Within r2SCAN with HSE06 band edges, the H interstitial (H_{i}) in luzonite Ga3AlAs4 (an ordered alloy, with the pure elements as reservoirs) (remark: a lower state may be missing; not checked against measurements) is found to have a formation energy with the Fermi level at midgap of 1.46 eV and a lowest-formation-energy charge state at midgap of 1 e.
A Si–La defect pair (Si_{Hf}–La_{Hf}) in monoclinic hafnia in P2_1/c, monoclinic (charge -1, atom: Si with 4 O at 1.63 to 1.70 Å, part of the defect) was studied in PBEsol ΔSCF on r2SCAN geometries (remark: such values missed their lab check; the frozen core may make Si's shifts 10 to 20% too large), where its Si 2p BE shift referenced to the silicon-on-hafnium defect with charge 0 equals -0.33 eV.
Within r2SCAN molecular dynamics, the recoil ejection of Cl from the surface of initially unterminated α-Al2O3(0001) carrying O-to-2 Cl replacements at 2.9 per nm² (kick along the outward normal to the Cl atom, which has 2 Cl-Al bonds to the surface and lies 0.24 Å below the highest atom, 1.37 nm² cell at 0 K, one trajectory after a recoil of 7.816 eV) (remark: the fragment may still share charge with the slab where its flight was stopped) is found to have a magnetization integrated over the atomic spheres of the Cl at 82.37 fs of 0.17 μ_B.
Within HSE06 at r2SCAN's lattice, a vacancy–Si defect pair (Va_{As}–Si_{As}) in zinc-blende gallium arsenide (charge 0, C1 symmetry, local vibrational mode: the highest of 3) is found to have a harmonic frequency calculated in the 64-atom host supercell with one k-point of 414 cm⁻¹.
Within r2SCAN+rVV10//rev-vdW-DF2, CH3CH on Al/Ru-terminated RuAl(110) (remark: the same calculation in rev-vdW-DF2 missed its lab check; some starts fell apart, so it may be short-lived; the slab's lower magnetic state isn't used) is found to have an energy of formation from CH4(g) and H2(g) of 1.13 eV.
A surface Si atom (bonded to O and 2 Si, and to Cl of the adsorbate; 1.5 Å below the adsorbate-free surface's top heavy atom) beside reacted SnCl4 (split into Cl3Sn (on Si) and Cl (on Si)) on Si(100)-(2×1), with one OH and one H on each dimer, and every OH on the same side of the row (coverage 0.85 per nm²) was studied in PBEsol ΔSCF on r2SCAN+rVV10 geometries (remark: its lab check passed, but had no case like this; the surface is metastable, as it has a lower form; other products may be lower), where its Si 2p3/2 core-level binding energy (CLBE, from the surface's pre-adsorption vacuum level, aligned to one measured peak) equals 105.29 eV and its ΔE_B(Si 2p3/2) relative to the substrate line equals 1.58 eV.
Zr on Al's site in wurtzite AlN in P63mc (charge 0, spin 1/2, about Cs symmetry, nucleus: N with 3 Al at 1.87 Å and 1 Zr at 2.22 Å, 2.22 Å from the atom with the most spin) was studied in DD-PBE0 on HSE06 geometries, where its isotropic ¹⁴N hfcc equals -2.67 MHz, its ¹⁴N anisotropic hyperfine constant b (A∥ = a + 2b) equals 1.59 MHz, its ¹⁴N nuclear quadrupole coupling constant equals 0.46 MHz and its spin density integrated over the atom's Voronoi cell equals 0.053 electrons.
A N–S defect pair (N_{i}–S_{C}) in 4H-silicon carbide (4H polytype, charge 0, spin 1/2, on the hexagonal site of C, about C1 symmetry, nucleus: S with 1 N at 1.59 Å and 3 Si at 2.07 to 2.37 Å, part of the defect, 2.14 Å from the atom with the most spin) was studied in PBEsol on HSE06 geometries (remark: this charge is never the stable one; the isotropic part lacks core polarization), where its isotropic ³³S hyperfine constant equals 33.9 MHz and its anisotropic ³³S hyperfine parameter b (A∥ = a + 2b) equals 1.97 MHz.
Within optB88-vdW//rev-vdW-DF2, TiI2(a) → TiI(a) + I(a) on Ti5Si3(0001)-Si/Ti (remark: the same calculation in rev-vdW-DF2 missed its lab check) is found to have an activation energy (E_a) relative to the adsorbed reactant state of 0.05 eV.
Within r2SCAN+rVV10, InMe3 adsorbed on hydroxylated monoclinic ZrO2(001), with 7.5 bridging OH per nm² (coverage 0.93 per nm², intact) is found to have an E_def,surf of 0.19 eV, an adsorbate preparation energy of 0.16 eV, an adsorbate-surface interaction energy relative to the deformed fragments of -1.53 eV and a nonlocal dispersion component of E_ads of -0.44 eV.
the reaction Ru(Me-amd)2(CO)2* → Ru(Me-amd)(CO)2* + Me-amd* on Ru(10-15) precovered with 5.9 O per nm² (1.69 nm² cell, Me-amd: N,N'-dimethylacetamidinate) was studied in r2SCAN+rVV10//rev-vdW-DF2 (remark: the same calculation in rev-vdW-DF2 missed its lab check on clean surfaces' barriers; the layer rearranges into a higher form than its reference, and a lower one may exist; the search may have missed a lower arrangement of the layer), where its activation energy (E_a) relative to the adsorbed reactant state equals 0.03 eV and its E_TS − E(gas-phase reactant) equals -4.67 eV.
Y on Al's site in Al7BN8 in Cm (an ordered alloy, on the 4b site with 4 N neighbours at a mean 1.90 Å, with the pure elements as reservoirs) was studied in HSE06 (remark: a hybrid suits this metal reservoir poorly; not checked against measurements), where its formation energy with the Fermi level at midgap equals 1.13 eV and its formation energy at the VBM for charge state 0 equals 1.13 eV.